Relaxed structures from a DFT study of these cases:
- the reaction C4H9S* → C4H9* + S* at a full inhibitor layer of butanethiol (bound by BuSH → C4H9S* + ½ H2; 5.9 per nm²) on bare Cu(100)
- the reaction C4H9S* → C4H8 + SH* at a full inhibitor layer of butanethiol (bound by BuSH → C4H9S* + ½ H2; 5.9 per nm²) on bare Cu(100)

They can include metastable forms and reference structures, such as a clean host or a free molecule. Learned potentials proposed many of the starting structures, and made any amorphous part.

A slab (C24Cu64H54S6), relaxed in r2SCAN+rVV10 with the first 32 atoms held:
148
Lattice="10.07 0 0 0 10.07 0 0 0 27.5" pbc="T T F"
Cu 1.259 1.259 6
Cu 3.776 1.259 6
Cu 6.294 1.259 6
Cu 8.811 1.259 6
Cu 1.259 3.776 6
Cu 3.776 3.776 6
Cu 6.294 3.776 6
Cu 8.811 3.776 6
Cu 1.259 6.294 6
Cu 3.776 6.294 6
Cu 6.294 6.294 6
Cu 8.811 6.294 6
Cu 1.259 8.811 6
Cu 3.776 8.811 6
Cu 6.294 8.811 6
Cu 8.811 8.811 6
Cu 0 0 7.78
Cu 2.518 0 7.78
Cu 5.035 0 7.78
Cu 7.552 0 7.78
Cu 0 2.518 7.78
Cu 2.518 2.518 7.78
Cu 5.035 2.518 7.78
Cu 7.552 2.518 7.78
Cu 0 5.035 7.78
Cu 2.518 5.035 7.78
Cu 5.035 5.035 7.78
Cu 7.552 5.035 7.78
Cu 0 7.552 7.78
Cu 2.518 7.552 7.78
Cu 5.035 7.552 7.78
Cu 7.552 7.552 7.78
Cu 6.305 1.247 9.549
Cu 6.305 6.283 9.549
Cu 1.236 1.26 9.576
Cu 3.787 1.265 9.556
Cu 8.819 1.257 9.589
Cu 1.26 3.783 9.56
Cu 3.773 3.795 9.602
Cu 6.311 3.778 9.587
Cu 8.789 3.756 9.572
Cu 1.236 6.295 9.576
Cu 3.787 6.3 9.557
Cu 8.819 6.292 9.589
Cu 1.26 8.818 9.56
Cu 3.773 8.83 9.602
Cu 6.311 8.813 9.587
Cu 8.789 8.791 9.572
Cu 2.554 2.594 11.327
Cu 4.992 2.568 11.344
Cu 0.014 5.02 11.32
Cu 2.554 7.629 11.327
Cu 4.992 7.603 11.344
Cu 0.014 10.056 11.32
Cu 2.545 -0.001 11.399
Cu 0.06 2.476 11.425
Cu 7.556 2.493 11.378
Cu 2.545 5.034 11.399
Cu 4.983 4.985 11.359
Cu 7.559 5.015 11.431
Cu 0.06 7.511 11.425
Cu 7.556 7.528 11.378
Cu 4.983 10.02 11.359
Cu 7.559 10.05 11.432
S 6.179 1.255 12.771
S 6.179 6.289 12.772
S 9.001 3.793 12.903
S 9.001 8.829 12.902
S 1.827 1.378 13.047
S 1.825 6.413 13.046
H 3.949 1.741 14.123
H 3.946 6.784 14.122
H 0.84 4.164 14.272
H 0.836 9.206 14.273
C 2.917 1.856 14.462
C 9.846 4.135 14.512
C 2.914 6.894 14.462
C 9.842 9.172 14.513
C 6.611 1.269 14.562
H 7.679 1.49 14.58
H 2.74 2.921 14.638
C 6.612 6.303 14.562
H 7.68 6.522 14.579
H 2.733 7.958 14.64
H 6.791 4.182 14.748
H 6.792 9.218 14.748
H 9.536 0.11 14.803
H 9.543 5.144 14.802
H 6.076 2.11 15.008
H 6.078 7.145 15.008
H 5.227 4.804 15.25
H 9.85 2.136 15.268
C 6.305 5.006 15.281
H 9.852 7.173 15.267
H 5.228 9.839 15.25
C 6.305 10.041 15.281
H 2.894 5.023 15.514
H 2.888 10.057 15.517
C 9.548 3.134 15.605
C 9.548 8.169 15.605
C 2.641 1.038 15.71
C 2.642 6.073 15.708
H 8.474 3.094 15.8
H 8.474 8.126 15.799
H 1.572 1.061 15.944
H 1.572 6.09 15.942
C 6.792 0.035 16.73
H 7.88 0.169 16.736
H 4.5 1.539 16.654
H 1.291 3.487 16.704
C 6.79 5.07 16.73
H 7.878 5.206 16.738
H 4.498 6.582 16.653
H 1.289 8.527 16.704
C 3.437 1.54 16.908
C 0.214 3.489 16.894
C 3.436 6.577 16.907
C 0.212 8.525 16.894
H 3.178 2.588 17.097
H 6.863 2.944 17.148
H 3.171 7.623 17.098
H 6.858 7.979 17.147
H 6.381 0.927 17.211
H 10.033 4.518 17.177
H 6.377 5.961 17.212
H 10.029 9.552 17.178
H 5.327 3.701 17.547
C 6.408 3.849 17.551
H 5.327 8.742 17.551
C 6.408 8.886 17.552
H 0.105 1.517 17.782
H 0.11 6.552 17.779
C 9.953 2.553 18.047
H 3.447 4.703 17.998
C 9.954 7.587 18.045
H 3.438 9.738 18.002
C 3.206 0.722 18.171
C 3.208 5.755 18.169
H 8.894 2.605 18.305
H 8.895 7.634 18.303
H 2.164 0.778 18.492
H 2.165 5.804 18.488
H 6.729 3.949 18.591
H 6.733 8.984 18.59
H 0.461 2.798 18.941
H 0.46 7.832 18.94
H 3.831 1.071 18.996
H 3.829 6.107 18.996

A slab (C20Cu64H46S6), relaxed in r2SCAN+rVV10 with the first 32 atoms held:
136
Lattice="10.07 0 0 0 10.07 0 0 0 27.5" pbc="T T F"
Cu 1.259 1.259 6
Cu 3.776 1.259 6
Cu 6.294 1.259 6
Cu 8.811 1.259 6
Cu 1.259 3.776 6
Cu 3.776 3.776 6
Cu 6.294 3.776 6
Cu 8.811 3.776 6
Cu 1.259 6.294 6
Cu 3.776 6.294 6
Cu 6.294 6.294 6
Cu 8.811 6.294 6
Cu 1.259 8.811 6
Cu 3.776 8.811 6
Cu 6.294 8.811 6
Cu 8.811 8.811 6
Cu 0 0 7.78
Cu 2.518 0 7.78
Cu 5.035 0 7.78
Cu 7.552 0 7.78
Cu 0 2.518 7.78
Cu 2.518 2.518 7.78
Cu 5.035 2.518 7.78
Cu 7.552 2.518 7.78
Cu 0 5.035 7.78
Cu 2.518 5.035 7.78
Cu 5.035 5.035 7.78
Cu 7.552 5.035 7.78
Cu 0 7.552 7.78
Cu 2.518 7.552 7.78
Cu 5.035 7.552 7.78
Cu 7.552 7.552 7.78
Cu 3.806 1.256 9.548
Cu 6.325 1.251 9.546
Cu 1.237 1.255 9.575
Cu 8.839 1.266 9.61
Cu 8.797 3.746 9.581
Cu 1.257 3.786 9.557
Cu 3.785 3.801 9.586
Cu 6.322 3.78 9.59
Cu 1.233 6.303 9.58
Cu 3.769 6.304 9.559
Cu 6.291 6.277 9.55
Cu 8.79 6.286 9.573
Cu 1.27 8.813 9.576
Cu 3.761 8.816 9.61
Cu 6.301 8.811 9.583
Cu 8.777 8.809 9.562
Cu 2.592 2.596 11.271
Cu 5.026 2.558 11.332
Cu 0.015 5.055 11.3
Cu 0.008 7.52 11.345
Cu 4.961 7.603 11.339
Cu 0.017 10.042 11.347
Cu 7.58 2.49 11.399
Cu 2.498 5.041 11.393
Cu 4.962 4.983 11.352
Cu 7.534 7.54 11.368
Cu 2.501 7.603 11.403
Cu 5.007 10.021 11.35
Cu 7.587 10.038 11.428
Cu 2.57 10.055 11.387
Cu 0.11 2.484 11.491
Cu 7.541 5.02 11.454
S 6.214 1.227 12.784
S 6.142 6.32 12.765
S 8.987 3.867 12.871
S 1.769 1.403 12.955
S 9.104 8.753 12.969
S 2.344 6.321 13.276
H 3.626 6.296 13.701
H 3.789 2.191 14.006
H 1.046 9.14 14.199
C 2.765 2.065 14.37
H 0.535 4.718 14.407
C 6.742 1.24 14.549
H 7.819 1.409 14.499
C 0.006 9.062 14.517
H 2.36 3.057 14.594
C 9.578 4.372 14.552
C 6.287 6.431 14.597
H 6.74 4.348 14.84
H 8.97 5.232 14.841
H 7.284 6.844 14.774
H 6.893 9.195 14.786
H 5.55 7.168 14.923
H 9.755 10.045 14.875
H 6.272 2.114 15.007
H 10 2.368 15.181
H 5.069 4.758 15.196
H 0.245 7.054 15.201
H 3.101 0.157 15.281
C 6.103 5.104 15.311
H 5.351 9.853 15.319
C 6.432 10.038 15.309
C 2.708 1.14 15.568
C 9.501 3.261 15.577
C 9.918 8 15.582
H 8.457 2.987 15.751
H 8.86 7.843 15.816
H 1.666 0.977 15.862
H 4.531 1.855 16.44
H 1.64 8.607 16.598
C 6.966 0.061 16.738
H 8.041 0.278 16.701
C 3.494 1.692 16.75
H 1.117 3.92 16.739
C 6.461 5.255 16.79
C 0.064 3.664 16.905
H 7.509 5.57 16.864
C 0.597 8.393 16.853
H 3.1 2.68 17.015
H 7.245 8.017 17.124
H 6.502 0.917 17.242
H 6.799 3.151 17.199
H 5.871 6.071 17.218
H 0.178 9.33 17.242
H 9.654 4.578 17.27
H 0.404 1.641 17.602
H 5.192 3.721 17.647
C 6.247 3.996 17.616
H 1.033 6.405 17.583
H 5.666 8.625 17.603
C 6.729 8.873 17.559
H 3.824 9.853 17.716
C 0.548 7.319 17.93
C 3.457 0.78 17.968
C 10.018 2.569 17.956
H 8.971 2.354 18.183
H 9.586 7.069 18.192
H 2.438 0.666 18.344
H 6.587 4.136 18.645
H 7.086 8.992 18.584
H 4.074 1.167 18.782
H 1.055 7.643 18.842
H 0.443 2.849 18.888
